- Sr-Au-Ga compound Sr5Au2Ga [I4/mcm]: r2SCAN ΔHf -0.56 eV per atom
- Mg-Au-Bi compound Mg4AuBi [Pmc2_1]: r2SCAN ΔHf -0.36 eV per atom
- ScZr2As3 (scandium zirconium arsenide) [C2/m]: r2SCAN ΔHf -1.36 eV per atom
- Na8SiSb4 [Fd-3m]: r²SCAN+rVV10 ΔHf -0.48 eV per atom
- Zr3Ru2Si4 (zirconium ruthenium silicide) [C2/m]: r2SCAN ΔHf -0.88 eV per atom
- SrCrF5 (strontium chromium fluoride) [C2/c]: r²SCAN+U ΔHf -3.55 eV per atom
- Sr3Co2O6 (strontium cobalt oxide) [C2]: r²SCAN+U ΔHf -2.25 eV per atom
- Li6WO6 (lithium tungsten oxide) [R-3]: r2SCAN ΔHf -2.31 eV per atom
- Sr-Au compound SrAu5 [P6/mmm]: r2SCAN ΔHf -0.48 eV per atom
- C32H34Cl4O6W2 [P-1]: r²SCAN+rVV10 ΔHf -0.18 eV per atom
- VZn6 [Fm-3m]: r2SCAN ΔHf -0.02 eV per atom
- Rb-Na-Zn-Sn compound RbNa3Zn2Sn2 [Pm]: r2SCAN ΔHf -0.18 eV per atom
- RuH [Fm-3m]: r2SCAN ΔHf 0.14 eV per atom
- BaCuSbSe3 [P21/m]: r²SCAN+rVV10 ΔHf -0.95 eV per atom
- HfCuAl [P-62m]: r2SCAN ΔHf -0.44 eV per atom
- Y-Ni-Ga compound Y3Ni8Ga [R3m]: r2SCAN ΔHf -0.37 eV per atom